Crystal	Theory	Valence offset (film less substrate) [eV]	Conduction offset (film less substrate) [eV]
cubic BaF2(110) deposited on tetragonal Ba2ZrO4(001)	r²SCAN+rVV10 with HSE06 band edges	-3.59	0.634
hexagonal CdSe(10-10) deposited on α-Zn2SiO4(21-31)	r²SCAN+rVV10 with HSE06 band edges	1.43	-1.96
tetragonal PbClF(001) deposited on tetragonal BiOI(001), coincidence cell 2	r²SCAN+rVV10 with HSE06 band edges	-1.24	1.04
cubic CuBr(110) deposited on tetragonal AlGaAs2(100) [zincblende (110)]	r²SCAN+rVV10 with HSE06 band edges	-0.688	-0.251
TiO2(112) (I4_1/amd) deposited on tetragonal SrWO4(001)	r²SCAN+rVV10 with HSE06 band edges	0.761	-1.60
I41/amd YPO4(100) on I41/amd YVO4(100)	r²SCAN+rVV10 with HSE06 band edges	0.0132	3.43
cubic Ge(110) deposited on trigonal Si3N4(10-10)	r²SCAN+rVV10 with HSE06 band edges	2.00	-3.47
rock-salt KF(100) deposited on tetragonal BaO2(001), coincidence cell 2	r²SCAN+rVV10 with HSE06 band edges	-3.02	1.53